{"formula": "manganese tin selenide MnSnSe₄", "sg": "#12", "case": "2D sheet, 1L nanosheet", "xc": "r²SCAN+rVV10", "cleaving energy [J m-2]": 0.30}
{"formula": "CBiO₃", "sg": "#166", "case": "2D sheet, number of layers: 2", "xc": "rVV10", "cleaving energy [J m-2]": 0.50}
{"formula": "hafnium titanium selenide Hf₃TiSe₈", "sg": "#10", "case": "2D sheet, 1L nanosheet", "xc": "optB88-vdW", "cleaving energy [J m-2]": 0.38}
{"formula": "InGa₂TeSe₂", "sg": "#8", "case": "2D sheet, 1L nanosheet", "xc": "rVV10", "cleaving energy [J m-2]": 0.33}
{"formula": "nickel dioxide", "sg": "#186", "case": "2D sheet, 1L nanosheet", "xc": "r²SCAN+D3(BJ)", "cleaving energy [J m-2]": 0.35}
{"formula": "lanthanum iodide", "sg": "#63", "case": "2D sheet, 1L nanosheet", "xc": "r²SCAN+D4", "cleaving energy [J m-2]": 0.17}
{"formula": "tantalum sulfide TaS₅", "sg": "#11", "case": "2D sheet, 1L nanosheet", "xc": "r²SCAN+D3(BJ)", "cleaving energy [J m-2]": 0.32}
{"formula": "Co₂TeO₃Cl₂", "sg": "#11", "case": "2D sheet, 1L nanosheet", "xc": "rVV10", "cleaving energy [J m-2]": 0.76}